| crystal | space group | case | functional | result |
|---|---|---|---|---|
| Cd1 Hg3 Te5 Zn1 | R3m | - | DFT (LDA) | heat of formation -0.2 eV/atom |
| Chevrel-phase NpMo6Se8 | - | (0001) in-plane biaxial strain of +1% | DFT (PBEsol) | magnetic moment 0.2 Bohr magnetons per atom |
| NaAcPb2S4 | Cmme | - | DFT (PBEsol) | directionally averaged hole effective mass (harmonic mean) 0.502 mₑ; energy relative to the ordered I4/mmm structure 21.84 meV per atom |
| Mg2 Pb1 Se2 Sn1 Te2 | P3m1 | (0001) in-plane biaxial strain of -3% | hybrid DFT (HSE06) | calculated minimum direct energy gap 2.187 eV; median photon energy of the optical transitions 4.616 eV; strain energy per atom 13.38 meV per atom; average in-plane normal stress (+ tensile, − compressive) -2.332 GPa |